rev-vdW-DF2 run on Mo(PhMe)2 adsorbed on Mo(110) precovered with 1.1 PhMe per nm², 1.75 nm² cell finished: sum of net atomic Bader charges over the adsorbate = -0.76 e, ΔΦ_ads = -0.53 eV, upper end of the adsorbate's harmonic vibrational spectrum = 3091 cm^-1
r²SCAN-D4/SMD//B3LYP-D4 with no outer waters run on aqueous conversion of [Fe(C2H8N2)3]³⁺ (octahedral, doublet, ligand bound by 6 amine N) to [Fe(C2H8N2)3]³⁺ (octahedral, sextet, ligand bound by 6 amine N), ligand, in any protonation state: ethylenediamine (remark: not checked against measurements) finished: standard free energy change ΔG° at 25 °C = 35.7 kJ/mol
r²SCAN with half a core hole run on a-GaZnO (Ga:Zn = 5:1), O atom (neighbours Ga at 1.81 Å (which has 4 O), Ga at 1.83 Å (4 O), Zn at 2.08 Å (5 O); 2.68 Å from the defect) at an O vacancy (charge 0; the missing O was bonded to 3 Ga; nearest metals Ga at 1.6 Å, Ga at 1.7 Å, Ga at 2.3 Å, Ga at 3.2 Å and Ga at 3.3 Å), 1 eV broadening, energy scale calibrated to ZnO's measured peak (remark: such values missed their lab check; a learned potential made the glass; includes a lasting rearrangement of the glass) finished: O K-edge XANES onset energy at σ = 0.25 Mb = 532.04 eV, intensity-weighted mean energy of the O K-edge absorption (528–548 eV) = 539.50 eV, photon energy of the 1st of 5 absorption maxima at the oxygen K edge = 535.7 eV, energy of the 2nd of 5 peaks in the O K-edge XANES = 537.8 eV, oxygen K-edge NEXAFS peak position (3rd peak out of 5) = 539.7 eV, E_peak (O K-edge XAS, peak 4 of 5) = 541.6 eV
LAK ΔSCF on r²SCAN geometries run on amorphous In-Ga-Zn oxide (In:Ga:Zn = 2:1:2), Zn atom (neighbours O at 1.92, 1.96, 1.98 and 2.04 Å; nearest metal Ga at 3.25 Å; 3.1 Å from the defect) at interstitial H (charge +1; as a hydroxyl; nearest metals Zn at 2.4 Å, In at 2.7 Å, In at 2.7 Å, In at 2.8 Å and Zn at 2.9 Å) (remark: not checked against measurements; a learned potential made the glass; without the cell's charged background, about 0.2 eV higher per unit of positive charge) finished: Zn 2p core-level shift (CLS) from the mean Zn binding energy in the pristine film = -0.74 eV
HSE06 hybrid DFT run on O vacancy with 2 N in place of 2 O beside it near the interface of amorphous SiO2 on amorphous InGaZnO4, 6.4 Å into the amorphous InGaZnO4 from interface 1 (remark: one site in one model) finished: net spin moment of the cell at charge +4 = 2 μB, maximum Hirshfeld spin moment on a single atom (N), charge state +4 = 1.04 μB
r²SCAN+rVV10 run on a single Co adatom at an A step (with a square microfacet) of Pt(111) (remark: this method missed its lab check on metal adatoms; the slab's magnetism may be an artefact) finished: adatom adsorption energy at the lower step edge, referenced to the isolated atom (negative if bound) = -5.076 eV
optB88-vdW//rev-vdW-DF2 run on the reaction Hf(NH)F2* → HfF2* + NH* on Hf/N-terminated HfN(100) (remark: the same calculation in rev-vdW-DF2 missed its lab check) finished: reaction barrier measured from the adsorbed reactant = 1.95 eV
DFT (PBEsol) run on Sc diffusion along the Rh(111)/Ti-terminated TiN(111) coincidence interface, matched at 16:13 surface cells, rotated by 13.9°, TiN strained by -0.4% and -0.4% (remark: the same calculation in r2SCAN missed its lab check; an idealized interface) finished: energy of Sc in the substitutional position above its ground-state configuration there = 0.00 eV